First-principles data

r²SCAN predicts that V_O + 2 F near the a-HfO2/a-In2O3 interface (1.0 Å from interface 1 on the amorphous HfO2 side) (remark: one site in one model; a lower structure may be missing; not checked against measurements) has a binding energy (positive if bound) relative to 2 free F atoms (Fermi level at the VBM of amorphous In2O3) of 6.75 eV, a binding energy (positive if bound) relative to 2 free F atoms (Fermi level at mid-gap of amorphous In2O3) of 7.88 eV and a binding energy (positive if bound) relative to 2 free F atoms (Fermi level at the CBM of amorphous In2O3) of 9.00 eV. HISS gives V_O + 2 F near the a-Al2O3/a-InGaZn4O7 interface (0.1 Å from interface 1 on the amorphous Al2O3 side) (remark: one site in one model; not checked against measurements) a binding energy (positive if bound) relative to 2 free F atoms (charge 0 before and after) of 11.40 eV and a binding energy (positive if bound) relative to 2 free F atoms (Fermi level at the CBM of amorphous InGaZn4O7) of 11.40 eV. HSE predicts that V_O + 2 F near the a-Al2O3/a-InGaZnO4 interface (1.4 Å from interface 2 on the amorphous Al2O3 side) (remark: one site in one model; a nearby site is lower; a lower state of another sort isn't counted; a lower structure may be missing; not checked against measurements) has a binding energy (positive if bound) relative to 2 free F atoms (Fermi level at the VBM of amorphous InGaZnO4) of 4.22 eV, a binding energy (positive if bound) relative to 2 free F atoms (Fermi level at mid-gap of amorphous InGaZnO4) of 6.84 eV and a binding energy (positive if bound) relative to 2 free F atoms (Fermi level at the CBM of amorphous InGaZnO4) of 9.46 eV. HISS gives V_O + 2 F near the a-HfO2/a-InGa3Zn2O8 interface (0.7 Å from interface 1 on the amorphous InGa3Zn2O8 side) (remark: one site in one model; a nearby site is lower; a lower state of another sort isn't counted; a lower structure may be missing; not checked against measurements) a binding energy (positive if bound) relative to 2 free F atoms (Fermi level at the VBM of amorphous InGa3Zn2O8) of 2.02 eV and a binding energy (positive if bound) relative to 2 free F atoms (Fermi level at mid-gap of amorphous InGa3Zn2O8) of 5.83 eV. HSE gives V_O + 2 F near the a-Al2O3/a-In3GaZn2O8 interface (0.4 Å from interface 2 on the amorphous Al2O3 side) (remark: one site in one model; a nearby site is lower; a lower state of another sort isn't counted; includes a wider rearrangement of the stack; a lower structure may be missing; not checked against measurements) a binding energy (positive if bound) relative to 2 free F atoms (Fermi level at the VBM of amorphous In3GaZn2O8) of 5.04 eV, a binding energy (positive if bound) relative to 2 free F atoms (Fermi level at mid-gap of amorphous In3GaZn2O8) of 7.30 eV and a binding energy (positive if bound) relative to 2 free F atoms (Fermi level at the CBM of amorphous In3GaZn2O8) of 9.56 eV. r²SCAN gives an O vacancy with 2 added F near the a-SiO2/a-InGaZnO4 interface (model 2) (6.6 Å from interface 1 on the amorphous InGaZnO4 side) (remark: one site in one model; not checked against measurements) a binding energy (positive if bound) relative to 2 free F atoms (charge 0 before and after) of 10.39 eV and a binding energy (positive if bound) relative to 2 free F atoms (Fermi level at the CBM of amorphous InGaZnO4) of 10.39 eV.